| crystal | space group | method | remark | result |
|---|---|---|---|---|
| Ba2SrCu6Ga3 | C2/m | DFT (PBEsol) | doubtful | DOS within ~0.4 eV of EF 0.564 states/eV per atom |
| rocksalt CdO | - | rVV10 | - | DOS within ~0.4 eV of EF 0.323 states/eV per atom; largest normal-mode wavenumber at the simulation cell's Brillouin-zone center 393.8 cm⁻¹ |